{"formula": "monocation [Ce(C2H4NO2)(OH)(H2O)5]⁺ in water solution", "case": "distorted dodecahedral, doublet, ligand bound by 1 amine N and 1 carboxyl O; ligand, in any protonation state: glycinate", "xc": "ωB97M-V/SMD//B3LYP-D4 with no outer waters", "Wiberg bond order from Ce to the ligand's carboxyl O": 0.41, "Wiberg bond order from Ce to the ligand's amine N": 0.31, "Wiberg bond order from Ce to hydroxide": 0.80, "lowest Wiberg bond order from Ce to water": 0.23, "highest Wiberg bond order from Ce to water": 0.28}